Lu3Mg2GaHf2O12 [I41/acd, tetragonal] was studied in r²SCAN, where its crystallographic density Dx equals 8.14 g/cc, its E_compound − E_competing phases equals 63 meV/atom and its atomization energy per atom equals 6.71 eV/atom.
Within r2SCAN+rVV10, As6S5 [P1, triclinic] is found to have a formation energy of -0.13 eV/atom.
Ag7InP8N16 [P-4, tetragonal] was studied in r2SCANh, where its theoretical E_gap equals 1.75 eV.
CeThO4 [R-3m, rhombohedral] was studied in r²SCAN, where its modulus of rigidity equals 85 GPa and its modulus of elasticity equals 223 GPa.
Within G0W0 from r2SCAN, Ca2Ti3O8 [C2/m, monoclinic] is found to have a theoretical Eg,dir − Eg (G0W0, no excitonic effects) of 0.18 eV.
SrPbS2 [I41/amd, tetragonal] was studied in G0W0 with spin-orbit coupling, where its theoretical E_gap equals 1.94 eV.
Within HSE06+D3, CuIn4SbF20 [P-1] (remark: the magnetic order is undecided) is found to have a magnetization M of 0.08 μ_B/atom.
Within r²SCAN, Al2O2(TeO3) [P-1, triclinic] is found to have a K0 of 81 GPa.